Ru(10-10) with 1.1×10¹⁴ Cl/cm² on its terrace, etch step *RuCl3 + *Cl → RuCl4(g) (the Ru is an adatom, and takes Cl from the terrace), 0.92 nm² slab cell / rev-vdW-DF2//r2SCAN+rVV10 (remark: not checked against measurements; its electronic state is in doubt; r2SCAN+rVV10's magnetism here may be an artefact) / reaction energy with the products still adsorbed 0.56 eV
P_Si + H near the Si3N4/Si(001) interface, 9.3 Å on the silicon side of interface no. 1 / HSE (remark: one site in one model; the passivant doesn't stay bonded at the defect; its depth differs with its charge; not checked against measurements) / H binding energy referenced to an interstitial site 8.5 Å inside the Si (Fermi level at the center of the Si bandgap, positive if favorable) 0.09 eV / BE vs. interstitial H at depth 8.5 Å in Si (EF at Si CB edge, positive = bound) 0.68 eV
amorphous In-Ga-Zn-O (In:Ga:Zn = 2:3:1), Ga atom (bonded to 4 O; to 5 O without the defect; 3.93 Å from the defect) at an O vacancy holding one H (charge -1; as H on metal; the missing O was bonded to 2 In, 1 Ga and 1 Zn; nearest metals In at 1.7 Å, Zn at 2.2 Å, Ga at 2.3 Å, In at 3.1 Å and Ga at 3.4 Å) / r²SCAN (remark: not checked against measurements; a learned potential made the glass; it may ionize in a larger cell; metals trap two of the electrons, and in HSE06 such forms are almost never as stable as charge +1; without the cell's charged background, about 0.2 eV higher per unit of positive charge; with the core hole its sign may differ) / initial-state Ga 1s core-level binding energy shift relative to the Ga average in the defect-free film 0.25 eV / Ga 1s binding energy shift in the initial-state approximation, relative to the same atom without the defect 0.14 eV
gaseous TaHCl3, name: trichlorohydridotantalum / G0W0@ωB97X-D3(BJ)//ωB97X-D3(BJ) (remark: not checked against measurements) / ionization energy of occupied level 1, counted from the highest, degenerate levels grouped 7.7 eV / ionization energy of occupied level 2, counted from the highest, degenerate levels grouped 12.0 eV / ionization energy of occupied level 3, counted from the highest, degenerate levels grouped 12.1 eV / ionization energy of occupied level 4, counted from the highest, degenerate levels grouped 12.6 eV / ionization energy of occupied level 5, counted from the highest, degenerate levels grouped 12.8 eV / ionization energy of occupied level 6, counted from the highest, degenerate levels grouped 13.2 eV
substrate-free HfO2 film 8 cation layers thick, cut parallel to the (011) plane of the monoclinic P21/c crystal, 37 Å² surface cell with 3 O chemisorbed on each side of the slab in a peroxide configuration / r2SCAN+rVV10 (remark: not checked against measurements) / vacuum-level difference ΔE_vac between the two sides (absolute value) 0.01 eV
wurtzite aluminum nitride, Na incorporated on the Al sublattice (Na_Al), charge -1, spin 1/2, about Cs symmetry, nucleus: Al with 4 N at 1.87 to 1.88 Å, 1.88 Å from the atom with the most spin, mean of 2 alike / PBEsol on HSE06 geometries / ²⁷Al CQ 3.22 MHz / site spin magnetisation (Voronoi-cell integration) 0.000 electrons
hexagonal ZnO (P63mc) in which Bi substitutes for 1.39% of the Zn (dopant concentration 5.9×10²⁰ cm⁻³), periodically repeated neutral dopants, lattice constants fixed at the undoped r2SCAN values, no SOC / r²SCAN (remark: not checked against measurements) / electron Fermi energy (EF − Ec) with the donors replaced by host atoms and their electrons compensated by jellium 0.872 eV
hydroxylated α-Al2O3(0001) with 15.3 bridging OH/nm², reaction O-H* + Si2Cl6 → O-Si(SiCl3)Cl2* + HCl (first ligand exchange; SiCl3 = trichlorosilyl), in-plane supercell area 1.37 nm² / RPBE//r2SCAN+rVV10 (remark: r2SCAN+rVV10 missed its lab check on barriers; a more strongly bound state lies off this path) / activation barrier, largest rise from a minimum to a saddle 1.08 eV
tetragonal dititanium nitride (space group P42/mnm), interstitial S (S_i) diffusion, in its stable configuration S displaces N and occupies its site, along [001], where diffusion is fastest / r2SCAN + harmonic transition-state theory (remark: not checked against measurements; the lowest interstitial has a host atom off its site, which may take a high barrier to reach; in the undisturbed crystal it would dissolve less, bind to vacancies more strongly and perhaps move faster; one saddle of the network is mostly a move of host atoms, with an assumed prefactor; reaching this path from the most stable site may cost more) / base-10 logarithm of the diffusivity D (m²/s) at 100 °C -16.2 / base-10 logarithm of the diffusivity D (m²/s) at 400 °C -12.2 / base-10 logarithm of the diffusivity D (m²/s) at 800 °C -10.3 / diffusion Ea (local Arrhenius slope, 400 °C) 0.67 eV / log10 of the diffusion pre-exponential factor D0 (m²/s) at 400 °C -7.2
2H-molybdenum disulfide (space group P63/mmc), O–Ti complex (O_S–Ti_Mo), 2H polytype, at the measured lattice, charge -2, Cs symmetry, local vibrational mode: the 2nd highest of 3 / r²SCAN (remark: may lie within the host's longitudinal optical band) / mode kinetic energy fraction on the defect O 0.84 / kinetic energy fraction of the mode localized on a Ti neighbor at 2.02 Å from the defect O 0.05 / kinetic energy fraction of the mode localized on a Mo neighbor at 2.06 Å from the defect O 0.04 / kinetic energy fraction of the mode localized on a Mo neighbor at 2.05 Å from the defect O 0.04 / angle between the c axis and the displacement of the defect O atom 90 degrees
4H-silicon carbide, Fe incorporated on the Si sublattice (Fe_Si), Si(h) site, total magnetization 4 μ_B (q = 0) and 5 μ_B (q = -1) / r2SCAN + one-dimensional multiphonon theory with HSE06 coupling (remark: other routes probably dominate; such values missed their lab check badly, and real capture can be far faster) / electron capture cross section by direct multiphonon emission at room temperature for the defect in charge state 0 3.4e-24 cm²
bixbyite indium oxide, Mo–Si complex (Mo_In–Si_In), charge +2, spin 1, on the In site with 6 O at a mean 2.19 Å and the In site with 6 O at a mean 2.19 Å, about C1 symmetry, nucleus: Mo with 6 O at 1.92 to 2.27 Å, part of the defect and with the most spin / HSE (remark: transition-metal guests' couplings missed their lab check; the orbital term is left out, and may be large) / smallest-magnitude principal value of the ⁹⁵Mo hyperfine tensor 58.8 MHz / principal value of A(⁹⁵Mo) second largest in magnitude 88.0 MHz / ⁹⁵Mo principal hyperfine coupling constant of largest magnitude 98.7 MHz / core-polarization contribution to the isotropic ⁹⁵Mo hyperfine constant 17.8 MHz
thermal ALD of Cu on the (111) surface of Cu with an Cu(P(CH3)3)(acac) pulse then a (CH3)2NNH2 pulse, doses: 10 Pa for 2 s then 100 Pa for 10 s, with 5 s purges, acac: acetylacetonate / a mean-field microkinetic model on optB88-vdW//rev-vdW-DF2 (worse than guessing on published processes) (remark: this model missed its lab check; the model has no sink for the precursor's carbon, so any that stays limits growth; saturation is unsure, as dense layers rebuild the surface; self-limited growth, with solid Cu3N (which is unstable to its elements at 300 °C, and so stands for an impure film) favoured; not yet steady; growth that counts as self-limited may still rise with the dose) / net Cu loading per cycle at T = 200 °C 0.49 atoms/nm²
hexagonal vanadium disilicide (space group P6222), (10-11)-oriented surface, C40 structure, 16.7 Å slab, relaxed in the 1×1 cell, a corrugated cut whose sides interlock by 0.03 Å, with Si outermost on both sides, for the Si atom 0.50 Å below the outermost atom / r²SCAN (remark: r2SCAN probably overstates the clean faces' magnetism) / outward relaxation relative to the bulk-terminated position -0.01 Å / in-plane displacement from the bulk position 0.04 Å / Bader charge -0.39 e / nearest-neighbor Si-Si distance 2.481 Å
amorphous In-Ga-O with In:Ga = 1:1, O atom (bonded to 2 In and 2 Ga; 3.29 Å from the defect) at an O vacancy with one H 3.2 Å away (charge -1; as H on metal; the missing O was bonded to 3 In and 1 Ga; the metals nearest to the vacant site are Ga at 1.7 Å, In at 1.8 Å, In at 2.5 Å, Ga at 3.6 Å and Ga at 3.7 Å) / LAK on r2SCAN geometries (remark: such values missed their lab check; a learned potential made the glass; metals trap two of the electrons, and in HSE06 such forms are almost never as stable as charge +1) / ¹⁷O NMR quadrupolar coupling parameter C_Q 2.30 MHz
As2Se3 (amorphous), reaction As-Se + HF → As-F + H-Se of one molecule with one As-Se bond, at a typical As–Se–As linkage of 106°, breaking bond 2.4 Å, target As bonded to 3 Se, leaving Se to 2 As / PBE0-D3(BJ) on r2SCAN+rVV10 geometries (remark: a learned potential made the glass) / computed Eg (Γ point, unreacted cell without the molecule) 2.72 eV / computed Γ–Γ gap of the periodic cell at the reactant-complex geometry 2.73 eV / computed Γ–Γ gap of the periodic cell in the product configuration 2.70 eV
otherwise unpassivated GaN(10-10) surface, reaction H2(g) + C2H5* → H* + C2H6(g) (exchange with a surface group; the molecule's H atom bonds to the surface group's C atom, and the rest of the molecule stays on the surface) at a surface Ga atom, neighbouring N site occupied by H, cell area 1.32 nm² / rev-vdW-DF2//r2SCAN+rVV10 (remark: not checked against measurements) / E_ads before reaction (negative = bound) -0.11 eV / energy change on going from the separated reactants to the separated products 0.43 eV / reaction energy from separated reactants to adsorbed products, before desorption 0.07 eV / E_des (product) 0.37 eV
bare CoSi2(111), ending in a Si-Co-Si trilayer, O atom (bonded to Ru, and to Si of the surface; one of 4 alike) of intact adsorbed RuO4, coverage 0.91 per nm² / r2SCAN ΔSCF on r2SCAN+rVV10 geometries (remark: its lab check passed, but had no case like this; partly dissociated, with a bond stretched by over 18%; may be in another magnetic state; at best metastable, as a reacted form is lower; a bond of the surface opens) / O 1s binding energy (referenced to the Fermi level, calibrated to one measured line) 528.78 eV
F⁻-induced Ge–Si bond scission in the SiGe model cluster GeH2F-SiH3 in water, 1 M etchant, 3 more waters treated explicitly, associative channel, distinct from the lowest-lying path found / LC-ωPBE-D3(BJ)/SMD//B3LYP-D4 (remark: this method missed its lab check; rough, as a constrained structure stands in for a saddle; ωB97M-V's barriers for Ge and SiGe are far above those from measured etch rates) / free energy of activation ΔG_act (25 °C, max. rise from reactants or any prior minimum) 164.4 kJ mol⁻¹
N on O's site near the interface of amorphous Al2O3 on amorphous InGaZnO4, 2.5 Å into the amorphous InGaZnO4 from interface 1 / HISS (remark: one site in one model; the glass itself may hold the carrier; includes a wider rearrangement of the stack; the same calculation in HSE06 missed its lab check) / +5/-1 CTL referenced to the VBM of amorphous InGaZnO4 2.68 eV
bare W(110), ordered monolayer of the thiol C18H38S (R-SH → RS* + ½ H2, R = octadecyl), 3.54 molecules per nm², 1 per cell / rev-vdW-DF2 (remark: this kind of calculation missed its lab check) / monolayer height, measured from the uncoated surface's highest atom to the molecules' highest atom with H omitted 16.5 Å
gas-phase reaction W(CH3)4(OH)2 + H2O → W(CH3)3(OH)3 + CH4 / transition-state theory with Eckart tunneling on r2SCAN-D4//ωB97X-D3(BJ) (remark: the same calculation in ωB97M-V missed its lab check on rates) / base-10 logarithm of the limiting high-pressure rate constant k∞ in cm³ molecule⁻¹ s⁻¹ at 100 °C -20.0 / base-10 logarithm of the limiting high-pressure rate constant k∞ in cm³ molecule⁻¹ s⁻¹ at 200 °C -18.8 / base-10 logarithm of the limiting high-pressure rate constant k∞ in cm³ molecule⁻¹ s⁻¹ at 300 °C -18.0 / base-10 logarithm of the limiting high-pressure rate constant k∞ in cm³ molecule⁻¹ s⁻¹ at 400 °C -17.4
bare Ti(0001), C atom (in C2H5S; bonded to 3 H and C) of reacted EtSH (split into C2H5S (on Ti) and H (on Ti)), coverage 0.84 per nm² / PBEsol ΔSCF on r2SCAN+rVV10 geometries (remark: its lab check passed, but had no case like this; other products may be lower) / C 1s binding energy (referenced to the Fermi level, calibrated to one measured line) 285.26 eV
hydrogenated amorphous SiC with 42 atomic percent hydrogen (simulated as Si40C44H60), reaction Si-C + H2S → Si-SH + H-C of one molecule with one Si-C bond, one 1.89 Å bond taken as a low-product site, its attacked Si bound to 4 C and its leaving C bound to 1 H and 3 Si at 84°, 113° and 116° to the bond / PBE0-D3(BJ) on r2SCAN+rVV10 geometries (remark: not checked against measurements; the glass is a bond-switching model) / E(pre-reaction complex) − E(empty glass) − E(free molecule) 0.00 eV
Si–Si backbond cleavage by aqueous HF2⁻ at SiH-Si in the H-terminated Si9 dimer cluster model of Si(100), 3 additional explicit H₂O, etchant at 1 mol L⁻¹, associative reaction path / LC-ωPBE-D3(BJ)/SMD//B3LYP-D4 (remark: this method missed its lab check) / Gibbs free energy of the reactant complex relative to the separated reactants at 25 °C 29.1 kJ mol⁻¹ / ΔG_TS1 vs. isolated reactants (Si–F bond making plus 2 H transfers, T = 25 °C) 82.5 kJ mol⁻¹ / Gibbs free energy change for forming the intermediate adduct from the separated reactants at 25 °C 70.7 kJ mol⁻¹ / TS2 free energy referenced to the infinitely separated reactants (Si–Si bond rupture and H transfer, 25 °C) 124.3 kJ mol⁻¹ / G(product complex) − G(separated reactants) at 25 °C -32.7 kJ mol⁻¹
GaSb (space group F-43m), in shear on (110) along [1-10], other stresses relaxed / r²SCAN / strain energy at 1.4% shear strain 0.4 meV per atom / strain energy at 3.5% shear strain 2.7 meV per atom / strain energy at 7% shear strain 10.8 meV per atom / strain energy at 10.5% shear strain 24.1 meV per atom / strain energy at 14% shear strain 42.2 meV per atom / strain energy at 17.5% shear strain 64.8 meV per atom
InP(110) slab, initially bare, with O surface coverage of 24.5 atoms per square nanometre, removal of one surface atom as PO(g), 1.47 nm² slab cell / r2SCAN+rVV10 (remark: not checked against measurements; a rebuilt layer, which a real surface needn't reach; an upper bound) / energy of removal at the most favourable site found, using surface ligands where any are needed 8.80 eV
amorphous In-Ga-O with In:Ga = 2:1, O atom (bonded to 3 In and 1 Ga; 2.77 Å from the defect) at interstitial H (charge -1; as H on metal; nearest metals In at 1.7 Å, In at 2.7 Å, In at 2.9 Å, In at 3.3 Å and In at 3.4 Å) / r²SCAN (remark: such values missed their lab check; a learned potential made the glass; usually not the lowest form at this charge; includes a lasting rearrangement of the glass) / ¹⁷O NMR quadrupolar coupling parameter C_Q 2.45 MHz / electric field gradient asymmetry parameter 0.14
N_O defect near the interface between amorphous Al2O3 and the amorphous InGaZn4O7 beneath it, 0.0 Å deep in the a-Al2O3 layer measured from interface 1, bonded to 2 Al and 2 Zn / r²SCAN (remark: one site in one model; not converged with the cell's size; the same calculation in HSE06 missed its lab check) / effective correlation energy U_eff at charge state 0 -0.16 eV
amorphous Ga-Zn oxide (Ga:Zn = 5:1), Ga atom (bonded to 4 O and 1 H; to 4 O without the defect; 2.05 Å from the defect) at interstitial H (charge -1; as H on metal; nearest metals Ga at 1.6 Å, Ga at 2.1 Å, Ga at 2.5 Å, Ga at 3.0 Å and Ga at 3.7 Å) / HSE06 on r2SCAN geometries (remark: such values missed their lab check; a learned potential made the glass; usually not the lowest form at this charge; includes a lasting rearrangement of the glass; the sign means little, as η is near 1) / ⁷¹Ga C_Q 13.9 MHz
gaseous Nb(NEt2), name: (diethylamido)niobium / G0W0@ωB97X-D3(BJ)//ωB97X-D3(BJ) (remark: not checked against measurements) / ionization energy of occupied level 7, counted from the highest, degenerate levels grouped 13.1 eV / ionization energy of occupied level 8, counted from the highest, degenerate levels grouped 13.5 eV / ionization energy of occupied level 9, counted from the highest, degenerate levels grouped 14.3 eV / ionization energy of occupied level 10, counted from the highest, degenerate levels grouped 15.6 eV / ionization energy of occupied level 11, counted from the highest, degenerate levels grouped 15.9 eV / ionization energy of occupied level 12, counted from the highest, degenerate levels grouped 18.8 eV
clean Mo(110) surface, band of the antisymmetric deformation of CH3 bonded to Si (2 modes per cell) at the reacting site after the step SiMe3(NMe2) → SiMe3* + NMe2*, 1.1 nm² per periodic cell / rev-vdW-DF2 (remark: such values missed their lab check in r2SCAN+rVV10; the product may have lower forms) / intensity-weighted ⟨ν̃_harm⟩ 1393 cm⁻¹